Compound	Space group	System	Theory	Remark	Result
MoCu3	P63/mmc	on the lattice of MoIr3	HSE06 hybrid DFT	doubtful: the average over energy may be far from the value at the Fermi level itself, and can even change the other way	density of states within about 0.2 eV of the Fermi level 0.627 states/eV per atom
orthorhombic TiHf2NbC4	Pmm2	-	r2SCAN+SOC	-	volume 11.6 Å³ per atom
Cd2HgZn3Te6	P3m1	-	Stillinger-Weber (force field)	-	volume 31.0 Å³ per atom
monoclinic ZnHg2S3	Cc	-	PET-OMat-S (machine-learned potential)	-	bulk modulus 55 GPa
cubic MnFe5	F-43m	5 GPa	PBEsol+SOC	-	density of states within about 0.2 eV of the Fermi level 0.817 states/eV per atom; largest spin moment on one atom 3.327 μB; largest orbital moment on one atom, in size 0.050 μB
orthorhombic La2RhPtGa6	Amm2	-	GGA-PBEsol	-	density 8.477 g/cm³; mean distance to the nearest neighbour 2.597 Å; lattice constant a 6.125 Å; lattice constant b 6.106 Å; lattice constant c 10.41 Å; mean distance from Pt to its 5 nearest neighbours 2.493 Å
Cd3HgMn2Te6	P3m1	-	SevenNet-0+D3(BJ) (machine-learned potential)	not the ground state	shear modulus (Hill average) 6.26 GPa; Young's modulus (Hill average) 17.80 GPa; elastic constant C11 46.29 GPa; elastic constant C12 33.88 GPa; elastic constant C13 32.59 GPa; elastic constant C33 55.01 GPa
LiCd2InTe3Se	Cm	-	PET-MAD-S 1.6+D3(BJ) (machine-learned potential)	-	volume 31.6 Å³ per atom
tetragonal K2CsOI	P4/mmm	-	r2SCAN meta-GGA	without LO-TO splitting	highest zone-center phonon frequency 177 cm⁻¹
Ga2AlBSb4	P-42m	-	PET-OMAD-S (machine-learned potential)	-	shear modulus (Hill average) 29.47 GPa; Young's modulus (Hill average) 75.61 GPa; elastic constant C11 87.70 GPa; elastic constant C12 44.69 GPa; elastic constant C13 43.79 GPa; elastic constant C33 82.58 GPa
tetragonal Ti2ZnAl	I4/mmm	-	r2SCAN meta-GGA	-	volume 15.6 Å³ per atom
monoclinic LaInGe	C2/m	-	GGA-PBEsol	-	bulk modulus 64 GPa